{"compound": "NbHf2VC4", "space_group": "Pmmm", "method": "r2SCAN", "formation energy [eV per atom]": -0.8}
{"compound": "MoSi", "space_group": "Pm-3m", "method": "r2SCAN", "formation energy [eV per atom]": 0.0}